Simulation summary

compound & case & theory & result \\
\hline
the third transition state in the aqueous cleavage of the Si-Si bond of Si(OH)F-Si on an edge of a ten-atom cage cut from silicon and capped with H, as on a (100) face (a cluster model of silicon) by F⁻ with NH4⁺ & 3 further explicit waters, etchant at 1 mol/L, its parts already together, associative path; at this point: H transfer & ωB97M-V/SMD//B3LYP-D4 & intrinsic atomic orbital charge on the central Si 1.65 e; intrinsic atomic orbital charge on the leaving Si -0.26 e \\
the fourth transition state in the aqueous cleavage of the Si-Si bond of SiF3-SiH3 (a cluster model of silicon) by F⁻ with NH4⁺ & 3 further explicit waters, etchant at 1 mol/L, its parts already together, associative path; at this point: 2 H transfers & ωB97M-V/SMD//B3LYP-D4 & intrinsic atomic orbital charge on the central Si 2.08 e; intrinsic atomic orbital charge on the leaving Si -0.20 e \\
third transition state in the aqueous cleavage of the Si-Si bond of Si(OH)F-Si on an edge of a ten-atom cage cut from silicon and capped with H, as on a (100) face (a cluster model of silicon) by water (helped by NH3) & 3 further explicit waters, etchant at 1 mol/L, associative path; at this point: H transfer & ωB97M-V/SMD//B3LYP-D4 & intrinsic atomic orbital charge on the central Si 1.58 e; intrinsic atomic orbital charge on the leaving Si -0.21 e \\
second intermediate in the aqueous cleavage of the Si-Ge bond of SiH(OH)2-GeH3 (a cluster model of SiGe) by F⁻ with NH4⁺ & 3 further explicit waters, etchant at 1 mol/L, its parts already together, associative path; at this point: with the bond broken and a new group on the center & ωB97M-V/SMD//B3LYP-D4 & intrinsic atomic orbital charge on the central Si 1.73 e; intrinsic atomic orbital charge on the leaving Ge -0.37 e; Si-F Wiberg bond order (new bond) 0.62 \\